First-principles data

| crystal | space group | case | functional | result |
|---|---|---|---|---|
| Ga$_4$V$_2$Mg | No. 139 | neutral Va$_\text{Mg}$, 28-atom cell | r²SCAN | density of electronic states g(E) within roughly 0.4 eV on either side of the Fermi level 0.503 states/eV per atom |
| Pt4NiCu11 | Fmmm | Au substituting for Cu (site 5 of 5), 1 in 22 | SCAN+rVV10 | density of electronic states g(E) within roughly 0.4 eV on either side of the Fermi level 0.636 states/eV per atom |
| Co13Ni3 | Amm2 | neutral Ni vacancy (next to 9 Co and 3 Ni), 32-atom cell | r²SCAN | density of electronic states g(E) within roughly 0.4 eV on either side of the Fermi level 0.815 states/eV per atom; spin polarization near the Fermi level -68.24 %; net spin magnetization integrated over the cell 50.37 μB; maximum spin magnetic moment on a single atom 1.944 μB |
| Sn$_8$Au$_2$NiCo | No. 139 | - | r²SCAN+rVV10 | density of electronic states g(E) within roughly 0.4 eV on either side of the Fermi level 0.426 states/eV per atom |